Task: estimate the PBE0-D3(BJ)/SMD//B3LYP-D4 with no outer waters and a literature proton hydration energy result for the protolytic equilibrium [NbOF(OH)$_2$(H$_2$O)$_2$] ⇌ [NbOF(OH)$_3$(H$_2$O)]⁻ + H⁺ in aqueous medium (remark: the same calculation in ωB97M-V/SMD missed its lab check; the method's mean absolute error on like measurements is 4.1 log units).
Answer: pK_a at 25 °C 6.8

Q: What does r2SCAN ΔSCF give for an O atom (neighbours Ga at 1.93 Å (which has 5 O), In at 2.09 Å (5 O), In at 2.11 Å (6 O), In at 2.16 Å (6 O); 3.86 Å from the defect) at interstitial H (charge -1; as H on metal; nearest metals In at 1.9 Å, Zn at 1.9 Å, In at 2.3 Å, Ga at 3.1 Å and In at 3.3 Å) in amorphous InGaZnO4 of low density (4.75 g/cm³) (remark: not checked against measurements; a learned potential made the glass; usually not the lowest form at this charge; includes a lasting rearrangement of the glass; without the cell's charged background, about 0.2 eV higher per unit of positive charge)?
A: The O 1s BE shift vs. mean O BE of the defect-free film is -0.69 eV.

Q: What does rev-vdW-DF2 on r2SCAN+rVV10 geometries give for the reaction Si-O + NH3 → Si-NH2 + H-O of one molecule with one Si-O bond in glassy SiO$_2$ (single typical site: bond length 1.61 Å, Si under attack with 4 O neighbors, departing O with 2 Si neighbors and a bond angle of 158°) (remark: the same calculation in r2SCAN+rVV10 missed its lab check on reaction energies; a learned potential made the glass)?
A: The reaction energy ΔE referenced to the isolated molecule and the bare glass, negative if favorable is 0.98 eV.

Q: What does PBEsol on r2SCAN+rVV10 geometries give for Ti in place of Hf at the 180° domain wall on (010) in polar orthorhombic (Pca21) HfO2 (with the tetragonal pattern kept and the polar layers in register, charge 0, defect at (0, 0, 0) of the non-polar parent's cell, one defect per 53 Å² of wall, wall moving with oxygen staying in its cation tetrahedron) (remark: not checked against measurements)?
A: The domain-wall step barrier through the defect, easier direction is 0.220 eV, the activation energy for the domain wall to step through the defect (harder direction) is 0.337 eV, the highest overall energy barrier for domain-wall motion past the defect in the easier direction is 0.490 eV, the largest overall uphill energy for the domain wall to get past the defect, harder of the two directions is 0.491 eV and the ΔE‡ for motion of the undefected domain wall, same area of wall is 0.234 eV.

Q: What does hybrid DFT (HSE06) give for the nitrogen dangling bond with two N–Si back bonds near the interface between SiO$_2$ and Si$_3$N$_4$ (4.9 Å into the amorphous Si3N4 from interface 1, total charge 0, reaction: N-H → bare N + H on a nearby anion) (remark: one path at one site in one model; not checked against measurements)?
A: The forward activation energy is 2.09 eV, the barrier height for the reverse reaction is 0.37 eV and the energy of reaction (final minus initial state) is 1.72 eV.

Q: What does ωB97M-V//ωB97X-D3(BJ) give for the gas-phase dissociation CF3C≡CH⁺ → CF3 + C2H⁺ (parent molecule: 3,3,3-trifluoropropyne) (remark: not checked against measurements)?
A: The dissociation energy at 0 K is 5.30 eV.

Q: What does DFT (r2SCAN) give for an In atom (bonded to 6 O; 3.95 Å from the defect) at an O vacancy holding two H (charge 0; as two H on metals; the missing O was bonded to 3 In and 1 Ga; nearest metals Ga at 1.9 Å, In at 2.3 Å, In at 2.3 Å, In at 2.4 Å and In at 3.5 Å) in amorphous In-Ga-Zn oxide (In:Ga:Zn = 5:1:3) (remark: such values missed their lab check, which had only other elements; a learned potential made the glass; the sign means little, as η is near 1)?
A: The C_Q (e²qQ/h) of ¹¹⁵In is -132 MHz and the quadrupolar asymmetry parameter η$_Q$ is 0.91.

Q: What does r2SCAN-D4/SMD//B3LYP-D4 with 12 explicit outer waters give for the aqueous-phase conversion of [VO$_2$(OH)$_2$]⁻ to [VO$_2$(C$_2$H$_3$O$_2$)(OH)]⁻ by C$_2$H$_4$O$_2$ with release of H$_2$O (ligand, in any protonation state: acetate) (remark: not checked against measurements, and ωB97M-V/SMD's mean absolute error on binding constants is 1.8 log units)?
A: The log10(K$_{eq}$) at T = 25 °C is -2.6.

Q: What does RPBE on r2SCAN geometries give for Nb migration by the vacancy mechanism in NbN (P-6m2) (self-diffusion) (remark: not checked against measurements; activation energies built on it missed their lab check)?
A: The activation energy for migration in three dimensions is 2.97 eV.

Q: What does r2SCAN+rVV10 give for NH3 adsorbed on Ru(0001), with a quarter layer of O in hcp hollows (2×2) (coverage 0.99 per nm², intact) (remark: not checked against measurements)?
A: The electronic adsorption energy ΔE$_{ads}$, exothermic negative is -1.65 eV.

Q: What does optB88-vdW//rev-vdW-DF2 give for CH$_3$CH$_2$OH* → CH$_3$CH$_2$O* + H* on Rh(111) precovered with 9.9 CO/nm² (1.01 nm² of surface per periodic cell) (remark: the same calculation in rev-vdW-DF2 missed its lab check on clean surfaces' barriers)?
A: The forward barrier E$_a$,fwd, referenced to the adsorbed reactant is 1.32 eV, the E$_a$,rev (from separately adsorbed products) is 0.87 eV, the E$_{TS}$ relative to the gas-phase reactant is 0.48 eV and the transition-state energy relative to that on the clean surface, both referenced to the gas phase is 0.44 eV.

Q: What does r2SCAN on HSE06 geometries give for a Vac$_\text{As}$ center in GaAs (gallium arsenide) (charge 0, spin 1/2, about Cs symmetry, nucleus: Ga with 3 As at 2.50 to 2.63 Å and 1 Ga at 2.90 Å, 3.59 Å from the atom with the most spin, mean of 2 alike) (remark: this charge is never the stable one; the isotropic part lacks core polarization; in a test radical the isotropic part was over 25% off the all-electron value)?
A: The isotropic hyperfine parameter a(⁶⁹Ga) is 256 MHz and the ⁶⁹Ga anisotropic hyperfine parameter b (A∥ = a + 2b) is 9.85 MHz.